Crystal, Symmetry, Theory, Calculated band gap [eV]
CuInO6Te, "P42nm, no. 102", HSE06 hybrid DFT, 2.0
C18H20O4, "P-1, no. 2", HSE06 hybrid DFT, 4.8
As4Hf2ScZr, "P2/m, no. 10", r2SCAN meta-GGA, 0.0
La2MnRh4Sb3, "P-4m2, no. 115", r2SCAN meta-GGA, 0.0
Ag2Cl9Cs3Pb, "P-3m1, no. 164", HSE06 hybrid DFT, 0.0
Li2NiP2, "P4/mbm, no. 127", HSE06 hybrid DFT, 0.0
BFe2O4 warwickite, "P21/c, no. 14", HSE06 hybrid DFT, 1.4
Cl6CrMn, "C2, no. 5", HSE06 hybrid DFT, 1.5
InMg2Si, "P21/m, no. 11", r2SCAN meta-GGA, 0.0
AuInPt, "Pmc21, no. 26", HSE06 hybrid DFT, 0.0
Cu2Se4Ta, "P-42m, no. 111", HSE06 hybrid DFT, 0.0
Cs5As2Cl2, Cmce, HSE06 hybrid DFT, 0.8